crystal & space group & system & method & result \\
\hline
Ag2BeSiO4 & I-42d & - & HSE06 & computed electronic band gap 3.12 eV \\
TaMnCo$_2$Sb$_2$ & I$\bar{4}$2d & face: (1 1 0) & the study of a magnetic slab (r²SCAN) & increase in the most magnetic element's local moment at the surface -0.04 μ_B \\